Simulation summary

Compound  Symmetry  Theory  Remark  Mixing energy relative to AlBN2 and InBN2 in the P3m1 structure [meV per atom]
trigonal Al2InB3N6  P31m  LDA  doubtful: the cell and its end members may not have kept one structure  9.509